Relaxed structures from a DFT study of these cases:
- an O vacancy with added 2 F near the interface of nitrided SiO2 on the polar faces of 4H-SiC
- an O vacancy near the interface of nitrided SiO2 on the polar faces of 4H-SiC

They can include metastable forms and reference structures, such as a clean host or a free molecule. Learned potentials proposed many of the starting structures, and made any amorphous part.

A periodic cell (C83F2H3N13O61Si122), relaxed in r2SCAN:
284
Lattice="11.0972 0 0 -0.4268 11.089 0 -0.4669 -0.38 26.8402" pbc="T T T"
C 7.992 0.705 0.551
C 2.034 2.061 0.717
C 3.293 7.29 0.697
C 0.215 7.949 0.686
C 10.137 2.94 0.801
C 6.347 6.516 0.757
N 5.011 1.379 0.927
C 1.223 5.06 0.868
N 8.381 8.788 0.889
N 5.412 9.569 0.869
N 2.456 10.252 0.944
N 10.55 10.973 0.9
N 7.101 3.609 0.974
N 4.2 4.286 0.975
N 9.257 5.825 1.008
Si 9.735 1.137 1.312
Si 5.034 7.855 1.282
Si 2 8.553 1.333
Si 10.052 9.29 1.296
Si 7.11 10.01 1.256
Si 1.583 0.327 1.363
Si 6.687 1.905 1.355
Si 3.764 2.591 1.365
Si 0.771 3.334 1.429
Si 8.783 4.137 1.432
Si 5.848 4.778 1.438
Si 2.951 5.517 1.429
Si 8.055 7.078 1.404
Si 4.145 10.76 1.364
Si -0.151 6.251 1.467
C 9.689 1.136 3.216
C 6.715 1.859 3.246
C 4.999 7.775 3.199
C 1.998 8.499 3.231
C 10.131 9.241 3.211
C 7.134 10.031 3.187
C 1.583 0.381 3.252
C 3.718 2.594 3.262
C 0.752 3.336 3.295
C 8.837 4.09 3.3
C 5.861 4.83 3.304
C 2.888 5.566 3.297
C -0.114 6.289 3.318
C 7.986 7.059 3.279
C 4.147 10.736 3.252
Si 8.843 10.489 3.847
Si 6.281 0.142 3.88
Si 3.292 0.872 3.893
Si 0.305 1.607 3.887
Si 8.412 2.355 3.891
Si 5.431 3.091 3.901
Si 2.459 3.831 3.915
Si 10.553 4.563 3.923
Si 7.562 5.33 3.922
Si 4.589 6.065 3.906
Si 1.597 6.789 3.908
Si 9.696 7.541 3.905
Si 6.705 8.3 3.86
Si 3.715 9.008 3.864
Si 0.727 9.741 3.874
C 6.28 0.14 5.782
C 3.294 0.876 5.789
C 0.304 1.61 5.779
C 8.416 2.353 5.785
C 5.436 3.095 5.79
C 2.452 3.836 5.799
C 10.553 4.572 5.803
C 7.562 5.327 5.803
C 4.585 6.066 5.794
C 1.593 6.793 5.798
C 9.693 7.54 5.792
C 6.699 8.286 5.769
C 3.715 9.007 5.773
C 0.731 9.739 5.773
C 8.84 10.483 5.755
Si 1.585 0.373 6.399
Si 9.694 1.112 6.394
Si 6.711 1.862 6.416
Si 3.732 2.602 6.412
Si 0.74 3.338 6.409
Si 8.838 4.086 6.406
Si 5.856 4.826 6.42
Si 2.88 5.566 6.414
Si -0.123 6.307 6.408
Si 7.983 7.053 6.415
Si 4.999 7.787 6.415
Si 2.012 8.516 6.42
Si 10.122 9.262 6.41
Si 7.132 10.002 6.405
Si 4.145 10.732 6.412
C 1.586 0.37 8.281
C 9.692 1.108 8.276
C 6.71 1.865 8.308
C 3.737 2.607 8.292
C 0.74 3.34 8.291
C 8.831 4.092 8.28
C 5.852 4.824 8.309
C 2.881 5.566 8.294
C -0.128 6.314 8.285
C 7.985 7.05 8.308
C 4.996 7.781 8.308
C 2.009 8.516 8.318
C 10.123 9.266 8.306
C 7.13 9.999 8.301
C 4.142 10.732 8.311
Si -0.114 -0.099 8.938
Si 7.99 0.633 8.937
Si 5.002 1.371 8.942
Si 2.038 2.083 8.89
Si 10.097 2.841 8.869
Si 7.134 3.595 8.936
Si 4.147 4.331 8.948
Si 1.167 5.099 8.891
Si 9.273 5.81 8.926
Si 6.276 6.55 8.941
Si 8.416 8.777 8.938
Si 5.423 9.499 8.944
Si 3.289 7.283 8.953
Si 0.295 8.027 8.95
Si 2.432 10.24 8.953
C 10.089 2.84 10.72
C -0.109 -0.087 10.85
C 7.991 0.638 10.839
C 4.997 1.373 10.841
C 2.048 2.074 10.753
C 7.141 3.6 10.833
C 1.167 5.111 10.754
C 9.278 5.809 10.823
C 6.278 6.549 10.837
C 8.418 8.785 10.832
C 5.415 9.488 10.845
C 4.149 4.335 10.858
C 3.278 7.275 10.859
C 0.281 8.026 10.861
C 2.423 10.235 10.865
Si 0.736 3.34 11.159
Si 8.87 4.076 11.43
Si 7.997 7.051 11.428
Si 1.593 0.402 11.509
Si 9.709 1.153 11.451
Si 6.705 1.877 11.453
Si 3.708 2.608 11.469
Si 5.868 4.827 11.481
Si 2.846 5.547 11.492
Si -0.119 6.284 11.49
Si 4.983 7.753 11.487
Si 1.986 8.502 11.49
Si 10.12 9.288 11.483
Si 7.121 10.001 11.455
Si 4.139 10.73 11.463
C 0.737 3.333 12.884
C 6.693 1.884 13.339
C 8.906 4.065 13.336
C 8.008 7.058 13.287
C 7.11 10.005 13.345
C 4.137 10.718 13.348
C 9.721 1.183 13.371
C 3.694 2.62 13.379
C 5.909 4.834 13.396
C 2.825 5.51 13.432
C -0.126 6.263 13.448
C 4.961 7.721 13.404
C 1.968 8.493 13.376
C 10.111 9.325 13.393
C 1.595 0.426 13.503
Si 6.259 0.154 13.945
Si 0.364 1.849 13.918
Si 8.409 2.384 13.921
Si 2.215 3.745 13.899
Si -0.373 4.394 13.902
Si 7.669 5.339 13.922
Si 6.696 8.242 13.943
Si 3.686 8.989 13.931
Si 3.34 0.896 14.016
Si 5.428 3.132 14.003
Si 9.677 7.594 13.965
Si 8.795 10.564 13.96
Si 4.553 5.961 14.059
Si 1.569 6.742 14.091
Si 0.72 9.752 14.079
C 0.736 3.314 15.206
H 6.7 8.171 15.41
F 8.43 2.435 15.524
O 7.958 5.467 15.537
O 3.65 0.991 15.638
O 3.494 8.944 15.557
O 8.549 10.735 15.589
N 6.255 0.324 15.688
O 4.555 5.659 15.698
N 9.502 7.794 15.68
N 5.413 3.089 15.762
N 0.744 9.438 15.827
N 1.635 6.807 15.873
Si 5.083 1.454 16.308
H 0.72 3.291 16.295
Si 2.143 8.448 16.308
Si 8.977 6.34 16.445
Si 7.645 -0.197 16.525
Si 5.031 4.484 16.74
O 10.351 5.463 16.713
Si -0.616 8.792 16.709
F 6.991 9.444 17.124
Si 0.609 6.269 17.187
O 6.132 5.174 17.719
O 0.032 7.699 17.734
O 7.798 0.777 17.792
O 3.935 3.914 17.835
O 8.209 6.786 17.766
O 2.604 8.442 17.837
O 9.781 9.723 17.837
O 4.916 1.496 17.923
O 1.163 5.664 18.61
Si 6.876 6.34 18.554
Si 4.02 2.58 18.767
O 5.934 7.632 18.799
O 0.297 0.672 18.853
O 2.536 1.995 19.002
Si 10.023 10.493 19.236
Si 7.606 0.379 19.352
Si 2.47 8.858 19.38
O 2.085 10.428 19.397
O 6.013 10.339 19.516
Si 1.736 0.748 19.599
O 9.019 -0.22 19.816
Si 5.527 8.807 19.84
O 7.459 5.759 19.938
Si 0.69 6.376 20.032
O 3.93 8.761 20.049
O 10.151 6.215 20.128
O 1.423 7.841 20.099
O 7.44 1.767 20.157
O 4.664 2.806 20.224
O -0.368 9.815 20.569
Si 8.82 5.525 20.778
O 8.961 3.903 20.945
O 1.423 0.866 21.2
O 6.197 8.385 21.245
Si 7.938 2.719 21.382
O 1.208 5.65 21.391
Si 5.145 2.618 21.753
Si 0.214 10.668 21.845
O 6.561 3.389 21.939
O 5.454 1.075 22.169
O 8.57 6.198 22.218
O 7.598 10.4 22.175
O 8.655 1.818 22.524
Si 6.604 9.194 22.566
O 3.986 3.118 22.749
O 10.527 0.023 22.795
O 1.27 9.897 22.806
Si 8.97 0.307 23.017
Si 1.303 5.781 22.995
O 5.317 9.822 23.306
O 2.352 6.924 23.445
Si 7.735 6.622 23.513
O 7.346 8.178 23.537
Si 5.282 0.253 23.554
O 1.839 4.374 23.552
O 6.405 5.709 23.665
O -0.093 6.125 23.727
O 3.717 0.237 23.871
Si 3.191 3.659 24.038
Si 2.045 10.357 24.162
O 8.61 0 24.584
O 4.596 7.314 24.695
O 6.135 0.895 24.796
O 4.209 4.675 24.779
Si 5.304 5.859 24.828
O 8.644 6.505 24.823
Si 3 7.524 24.791
O 2.59 9.061 24.935
O 1.513 0.125 25.133
O 2.654 2.532 25.069
Si 10.142 6.043 25.095
O -0.048 2.146 25.208
O 8.28 2.368 25.351
Si 7.601 0.872 25.521
O 10.009 4.461 25.464
Si 1.431 1.649 25.682
Si 9.746 2.906 25.822
O 2.534 6.701 26.12
O -0.277 7.144 26.116
O 6.137 5.86 26.208
H 0.804 4.684 26.618

A periodic cell (C83F2H3N13O61Si122, charge +1, net moment 1 μB), relaxed in r2SCAN:
284
Lattice="11.0972 0 0 -0.4268 11.089 0 -0.4669 -0.38 26.8402" pbc="T T T"
C 7.99 0.705 0.547
C 2.032 2.061 0.713
C 3.289 7.287 0.687
C 0.216 7.947 0.678
C 10.136 2.94 0.796
C 6.345 6.515 0.75
N 5.01 1.379 0.925
C 1.222 5.058 0.864
N 8.38 8.788 0.887
N 5.411 9.569 0.866
N 2.455 10.253 0.943
N 10.548 10.973 0.898
N 7.099 3.609 0.972
N 4.198 4.285 0.974
N 9.255 5.825 1.007
Si 7.109 10.012 1.246
Si 9.733 1.138 1.302
Si 6.686 1.903 1.347
Si 5.033 7.857 1.272
Si 2 8.557 1.326
Si 10.052 9.292 1.287
Si 1.581 0.328 1.353
Si 3.761 2.589 1.356
Si 0.77 3.331 1.421
Si 8.782 4.135 1.424
Si 5.846 4.777 1.431
Si 2.95 5.514 1.422
Si 8.055 7.078 1.397
Si 4.144 10.761 1.355
Si -0.153 6.248 1.459
C 1.583 0.38 3.248
C 9.689 1.135 3.212
C 6.714 1.858 3.242
C 4.997 7.774 3.193
C 1.998 8.498 3.225
C 10.131 9.239 3.206
C 7.133 10.03 3.183
C 4.147 10.735 3.248
C 3.718 2.593 3.258
C 0.751 3.335 3.292
C 8.836 4.089 3.296
C 5.86 4.829 3.301
C 2.887 5.565 3.293
C -0.115 6.288 3.314
C 7.984 7.058 3.276
Si 8.841 10.49 3.84
Si 6.28 0.143 3.874
Si 3.291 0.872 3.888
Si 0.303 1.607 3.881
Si 8.411 2.355 3.885
Si 5.43 3.091 3.895
Si 2.457 3.83 3.909
Si 10.551 4.562 3.917
Si 7.561 5.33 3.916
Si 4.587 6.065 3.9
Si 1.595 6.788 3.902
Si 9.694 7.54 3.9
Si 6.703 8.301 3.854
Si 3.715 9.01 3.859
Si 0.725 9.743 3.869
C 6.28 0.139 5.779
C 3.294 0.874 5.786
C 0.304 1.608 5.776
C 8.416 2.351 5.781
C 5.437 3.094 5.787
C 2.453 3.835 5.795
C 10.553 4.57 5.799
C 7.562 5.325 5.8
C 4.585 6.064 5.79
C 1.593 6.792 5.795
C 9.693 7.539 5.789
C 6.699 8.284 5.766
C 3.715 9.005 5.77
C 0.732 9.737 5.77
C 8.841 10.481 5.75
Si 1.586 0.371 6.396
Si 9.695 1.109 6.39
Si 6.713 1.859 6.413
Si 3.733 2.6 6.409
Si 0.742 3.335 6.404
Si 8.839 4.083 6.402
Si 5.858 4.823 6.417
Si 2.882 5.563 6.411
Si -0.121 6.304 6.405
Si 7.984 7.05 6.412
Si 5 7.784 6.412
Si 2.013 8.513 6.418
Si 10.123 9.258 6.407
Si 7.134 9.999 6.402
Si 4.147 10.73 6.41
C 1.585 0.369 8.28
C 9.692 1.107 8.273
C 6.709 1.865 8.306
C 3.736 2.607 8.291
C 0.739 3.34 8.288
C 8.83 4.092 8.277
C 5.851 4.824 8.307
C 2.881 5.565 8.291
C -0.129 6.314 8.283
C 7.984 7.05 8.306
C 4.995 7.781 8.306
C 2.008 8.516 8.317
C 10.122 9.266 8.304
C 7.13 9.999 8.299
C 4.142 10.732 8.31
Si -0.114 -0.102 8.94
Si 7.991 0.631 8.938
Si 5.003 1.369 8.944
Si 2.04 2.082 8.892
Si 10.099 2.838 8.868
Si 7.136 3.594 8.937
Si 4.15 4.33 8.949
Si 1.169 5.098 8.892
Si 9.274 5.808 8.927
Si 6.277 6.548 8.942
Si 8.417 8.775 8.939
Si 5.424 9.497 8.946
Si 3.291 7.281 8.955
Si 0.296 8.025 8.953
Si 2.433 10.238 8.956
C 10.087 2.84 10.719
C -0.11 -0.087 10.849
C 7.99 0.639 10.839
C 4.996 1.373 10.841
C 2.049 2.074 10.754
C 7.14 3.601 10.832
C 1.166 5.113 10.753
C 9.277 5.81 10.822
C 6.277 6.55 10.836
C 8.417 8.787 10.831
C 5.414 9.489 10.845
C 4.149 4.336 10.857
C 3.277 7.276 10.858
C 0.279 8.026 10.86
C 2.422 10.236 10.865
Si 0.731 3.343 11.161
Si 8.867 4.079 11.435
Si 7.994 7.053 11.433
Si 1.589 0.404 11.518
Si 9.707 1.155 11.457
Si 6.702 1.88 11.459
Si 3.705 2.611 11.476
Si 5.865 4.829 11.487
Si 2.843 5.549 11.499
Si -0.122 6.287 11.497
Si 4.98 7.755 11.494
Si 1.982 8.504 11.496
Si 10.117 9.29 11.489
Si 7.118 10.003 11.462
Si 4.136 10.733 11.469
C 0.738 3.331 12.885
C 6.692 1.885 13.341
C 8.907 4.065 13.337
C 8.008 7.059 13.288
C 7.109 10.005 13.347
C 4.137 10.719 13.349
C 9.72 1.183 13.371
C 3.694 2.622 13.38
C 5.91 4.835 13.397
C 2.825 5.51 13.434
C -0.126 6.262 13.449
C 4.96 7.721 13.405
C 1.968 8.493 13.376
C 10.111 9.326 13.394
C 1.595 0.426 13.504
Si 0.362 1.85 13.924
Si 8.408 2.385 13.927
Si 2.213 3.747 13.906
Si -0.373 4.395 13.911
Si 7.669 5.341 13.928
Si 3.683 8.991 13.937
Si 6.258 0.155 13.954
Si 3.339 0.898 14.024
Si 5.427 3.134 14.013
Si 9.675 7.597 13.973
Si 6.695 8.243 13.95
Si 8.793 10.565 13.968
Si 4.552 5.963 14.067
Si 1.568 6.745 14.101
Si 0.718 9.752 14.088
C 0.734 3.315 15.21
H 6.698 8.167 15.415
F 8.431 2.439 15.527
O 7.96 5.469 15.538
O 3.651 0.995 15.64
O 3.491 8.948 15.559
O 8.545 10.741 15.591
N 6.254 0.325 15.692
O 4.553 5.658 15.7
N 9.498 7.797 15.682
N 5.413 3.091 15.766
N 0.742 9.439 15.829
N 1.637 6.809 15.875
Si 5.083 1.456 16.318
H 0.718 3.293 16.298
Si 2.142 8.451 16.319
Si 7.644 -0.197 16.535
Si 8.979 6.34 16.452
O 10.355 5.465 16.704
Si -0.62 8.795 16.716
Si 5.032 4.487 16.75
F 6.99 9.439 17.119
Si 0.61 6.269 17.192
O 6.137 5.177 17.718
O 0.032 7.7 17.733
O 7.794 0.777 17.798
O 3.935 3.915 17.838
O 8.213 6.785 17.771
O 2.604 8.445 17.843
O 9.775 9.726 17.838
O 4.916 1.5 17.928
O 1.165 5.664 18.61
Si 6.878 6.34 18.562
O 0.306 0.667 18.849
Si 4.02 2.584 18.777
O 5.936 7.633 18.799
O 2.539 1.997 19.009
Si 10.025 10.496 19.239
Si 7.607 0.382 19.362
Si 2.474 8.859 19.39
O 2.093 10.43 19.406
O 6.018 10.336 19.519
Si 1.74 0.748 19.606
O 9.025 -0.209 19.819
Si 5.531 8.806 19.844
O 7.462 5.758 19.943
Si 0.692 6.375 20.036
O 10.154 6.215 20.129
O 1.424 7.84 20.101
O 3.935 8.756 20.054
O 7.438 1.77 20.162
O 4.67 2.816 20.228
O -0.366 9.812 20.568
Si 8.824 5.524 20.782
O 8.966 3.904 20.948
O 1.42 0.865 21.205
O 6.203 8.38 21.246
Si 7.942 2.72 21.387
O 1.214 5.644 21.39
Si 5.15 2.621 21.757
Si 0.215 10.664 21.846
O 6.567 3.389 21.949
O 5.452 1.075 22.167
O 8.576 6.199 22.222
O 7.597 10.401 22.174
O 8.662 1.817 22.526
Si 6.605 9.194 22.566
O 10.529 0.015 22.799
O 3.992 3.12 22.754
O 1.271 9.89 22.806
Si 8.974 0.305 23.014
Si 1.309 5.778 22.993
O 5.315 9.82 23.303
O 2.361 6.92 23.443
Si 5.28 0.251 23.549
Si 7.737 6.626 23.512
O 7.347 8.181 23.542
O 1.84 4.373 23.559
O 6.406 5.713 23.665
O -0.086 6.128 23.726
O 3.716 0.235 23.872
Si 3.195 3.659 24.04
Si 2.043 10.354 24.16
O 8.612 0 24.584
O 4.598 7.315 24.715
O 6.131 0.894 24.795
O 4.21 4.676 24.787
Si 5.306 5.858 24.826
O 8.645 6.507 24.826
Si 3.001 7.525 24.787
O 2.585 9.059 24.941
O 1.512 0.122 25.134
O 2.657 2.532 25.073
Si 10.143 6.043 25.086
O -0.049 2.146 25.205
O 8.275 2.372 25.351
Si 7.598 0.873 25.51
O 10.011 4.463 25.466
Si 1.431 1.648 25.672
Si 9.744 2.907 25.812
O 2.527 6.699 26.119
O -0.274 7.146 26.114
O 6.143 5.856 26.208
H 0.801 4.681 26.614

A periodic cell (C83F2H3N13O61Si122), relaxed in HSE06:
284
Lattice="11.0972 0 0 -0.4268 11.089 0 -0.4669 -0.38 26.8402" pbc="T T T"
C 7.991 0.702 0.564
C 2.035 2.061 0.73
C 3.29 7.291 0.704
C 0.207 7.943 0.691
C 10.134 2.937 0.82
C 6.338 6.517 0.763
N 5.009 1.377 0.949
C 1.218 5.058 0.885
N 8.375 8.787 0.909
N 5.408 9.566 0.891
N 10.547 10.97 0.919
N 7.098 3.607 0.993
N 4.197 4.284 0.995
N 9.25 5.822 1.028
N 2.453 10.249 0.963
Si 9.733 1.133 1.328
Si 5.028 7.854 1.302
Si 1.994 8.55 1.347
Si 10.048 9.287 1.311
Si 7.106 10.007 1.275
Si 1.58 0.324 1.377
Si 6.684 1.902 1.371
Si 3.763 2.589 1.383
Si 0.769 3.331 1.444
Si 2.949 5.517 1.443
Si 8.048 7.076 1.419
Si 4.141 10.758 1.384
Si 8.778 4.135 1.45
Si 5.845 4.777 1.454
Si -0.159 6.248 1.483
C 9.685 1.133 3.228
C 4.994 7.774 3.213
C 1.992 8.497 3.241
C 10.127 9.238 3.222
C 7.13 10.03 3.2
C 1.579 0.38 3.264
C 6.712 1.856 3.258
C 3.714 2.592 3.275
C 0.748 3.333 3.308
C 8.833 4.088 3.315
C 5.857 4.829 3.317
C 2.884 5.565 3.308
C -0.119 6.288 3.332
C 7.979 7.057 3.291
C 4.143 10.734 3.267
Si 6.277 0.141 3.89
Si 3.287 0.87 3.904
Si 0.301 1.605 3.896
Si 8.408 2.352 3.901
Si 5.428 3.09 3.91
Si 2.455 3.83 3.924
Si 10.549 4.561 3.933
Si 7.558 5.329 3.932
Si 4.585 6.064 3.916
Si 1.592 6.787 3.917
Si 9.69 7.539 3.914
Si 6.699 8.299 3.87
Si 3.71 9.006 3.875
Si 0.722 9.739 3.882
Si 8.839 10.486 3.856
C 6.275 0.139 5.789
C 3.289 0.875 5.795
C 0.299 1.608 5.785
C 8.412 2.351 5.791
C 5.432 3.094 5.796
C 2.448 3.835 5.804
C 10.549 4.57 5.809
C 7.557 5.326 5.809
C 4.58 6.064 5.8
C 1.588 6.792 5.803
C 9.687 7.539 5.798
C 6.694 8.285 5.776
C 3.71 9.005 5.779
C 0.726 9.738 5.778
C 8.835 10.48 5.76
Si 1.58 0.371 6.401
Si 9.689 1.11 6.396
Si 6.706 1.86 6.419
Si 3.728 2.601 6.414
Si 0.736 3.336 6.411
Si 8.832 4.085 6.408
Si 5.851 4.825 6.423
Si 2.876 5.564 6.417
Si -0.128 6.306 6.41
Si 7.978 7.052 6.418
Si 4.993 7.786 6.419
Si 2.006 8.515 6.423
Si 10.117 9.26 6.413
Si 7.128 10.001 6.408
Si 4.14 10.731 6.415
C 1.581 0.368 8.28
C 9.687 1.106 8.274
C 6.705 1.864 8.308
C 3.732 2.606 8.291
C 0.735 3.339 8.291
C 8.825 4.091 8.278
C 5.846 4.823 8.309
C 2.876 5.565 8.293
C -0.133 6.313 8.283
C 7.979 7.049 8.308
C 4.99 7.78 8.308
C 2.003 8.515 8.319
C 10.118 9.265 8.306
C 7.124 9.998 8.301
C 4.137 10.73 8.311
Si -0.12 -0.1 8.936
Si 7.984 0.632 8.934
Si 4.996 1.37 8.939
Si 2.034 2.081 8.885
Si 10.091 2.839 8.862
Si 7.128 3.595 8.933
Si 4.142 4.33 8.946
Si 1.162 5.1 8.886
Si 9.268 5.809 8.922
Si 6.27 6.549 8.938
Si 0.289 8.026 8.948
Si 8.41 8.777 8.934
Si 5.417 9.498 8.942
Si 3.284 7.282 8.951
Si 2.426 10.239 8.951
C 2.044 2.071 10.744
C 10.082 2.838 10.71
C 1.161 5.113 10.745
C -0.115 -0.088 10.843
C 7.985 0.638 10.833
C 4.991 1.371 10.835
C 7.135 3.6 10.826
C 9.273 5.808 10.816
C 6.272 6.548 10.831
C 8.411 8.785 10.825
C 5.408 9.487 10.839
C 4.144 4.334 10.852
C 3.272 7.274 10.853
C 0.274 8.024 10.855
C 2.416 10.234 10.859
Si 0.73 3.338 11.137
Si 9.703 1.152 11.441
Si 6.698 1.877 11.442
Si 8.865 4.075 11.418
Si 7.992 7.05 11.416
Si 7.114 10.001 11.445
Si 1.587 0.401 11.502
Si 3.702 2.607 11.459
Si 5.862 4.826 11.473
Si 2.84 5.546 11.485
Si -0.124 6.283 11.482
Si 4.977 7.752 11.479
Si 1.979 8.5 11.48
Si 10.112 9.287 11.473
Si 4.132 10.729 11.452
C 0.73 3.331 12.86
C 6.685 1.886 13.326
C 8.903 4.064 13.32
C 8.004 7.059 13.272
C 7.101 10.005 13.331
C 4.128 10.717 13.335
C 9.716 1.182 13.357
C 3.686 2.622 13.366
C 5.905 4.833 13.386
C 2.817 5.507 13.421
C -0.133 6.26 13.435
C 4.953 7.717 13.393
C 1.96 8.49 13.363
C 10.103 9.325 13.381
C 1.587 0.425 13.488
Si 6.25 0.157 13.928
Si 0.357 1.849 13.894
Si 8.404 2.384 13.904
Si 2.205 3.743 13.877
Si -0.378 4.391 13.881
Si 7.667 5.339 13.905
Si 6.69 8.242 13.925
Si 3.677 8.986 13.916
Si 8.785 10.563 13.945
Si 3.333 0.897 13.998
Si 5.419 3.132 13.99
Si 4.546 5.957 14.047
Si 9.671 7.592 13.95
Si 1.561 6.74 14.079
Si 0.712 9.75 14.061
C 0.728 3.312 15.174
H 6.701 8.169 15.39
F 8.427 2.439 15.504
O 7.965 5.468 15.515
O 3.481 8.941 15.539
O 3.643 0.994 15.617
O 8.532 10.735 15.571
N 6.244 0.333 15.667
N 5.4 3.091 15.748
O 4.545 5.649 15.683
N 9.5 7.791 15.664
N 0.734 9.435 15.805
N 1.627 6.806 15.859
Si 5.07 1.458 16.288
H 0.711 3.287 16.262
Si 2.128 8.447 16.285
Si 8.98 6.336 16.427
Si 7.629 -0.196 16.502
Si 5.026 4.483 16.729
O 10.352 5.462 16.694
Si -0.618 8.788 16.69
F 6.96 9.446 17.087
Si 0.602 6.27 17.174
O 6.126 5.179 17.701
O 8.209 6.773 17.747
O 0.025 7.697 17.715
O 7.786 0.765 17.776
O 3.942 3.912 17.835
O 2.581 8.459 17.814
O 9.795 9.724 17.822
O 4.903 1.495 17.901
Si 6.88 6.332 18.541
O 1.151 5.667 18.599
O 0.296 0.674 18.84
Si 4.016 2.573 18.757
O 5.949 7.626 18.803
O 2.531 1.991 18.984
Si 10.026 10.494 19.221
Si 7.605 0.367 19.334
Si 2.462 8.86 19.359
O 2.08 10.429 19.4
O 6.015 10.328 19.503
Si 1.731 0.749 19.589
O 9.017 -0.232 19.79
Si 5.523 8.803 19.829
O 7.467 5.747 19.919
Si 0.684 6.378 20.023
O 3.925 8.752 20.012
O 7.441 1.75 20.143
O 10.149 6.205 20.128
O 1.416 7.842 20.076
O 4.65 2.776 20.22
O -0.368 9.832 20.563
Si 8.819 5.507 20.768
O 8.957 3.886 20.924
O 1.414 0.881 21.186
O 6.168 8.396 21.247
Si 7.931 2.706 21.363
O 1.201 5.671 21.391
Si 5.141 2.607 21.747
Si 0.209 10.688 21.838
O 6.555 3.381 21.909
O 5.456 1.075 22.187
O 8.561 6.162 22.213
O 7.612 10.387 22.169
O 8.637 1.813 22.516
Si 6.609 9.193 22.562
O 3.994 3.115 22.749
O 10.522 0.041 22.785
O 1.265 9.927 22.805
Si 8.965 0.308 23.012
Si 1.298 5.779 22.995
O 5.342 9.829 23.324
O 1.847 4.368 23.523
Si 7.737 6.607 23.507
O 2.337 6.92 23.461
O 7.355 8.162 23.511
Si 5.292 0.253 23.57
O 6.405 5.705 23.684
O -0.089 6.104 23.747
O 3.729 0.227 23.884
Si 3.192 3.66 24.03
Si 2.041 10.365 24.164
O 8.603 0.003 24.577
O 4.585 7.314 24.683
O 6.137 0.896 24.813
O 4.202 4.68 24.773
Si 5.294 5.864 24.834
O 8.649 6.503 24.815
Si 2.992 7.526 24.797
O 2.569 9.059 24.928
O 1.52 0.138 25.139
O 2.648 2.545 25.069
Si 10.139 6.038 25.109
O -0.044 2.158 25.231
O 8.288 2.36 25.369
Si 7.605 0.868 25.531
O 10 4.462 25.493
Si 1.436 1.658 25.692
Si 9.747 2.906 25.844
O 2.547 6.72 26.14
O -0.291 7.136 26.139
O 6.103 5.874 26.224
H 0.792 4.682 26.637
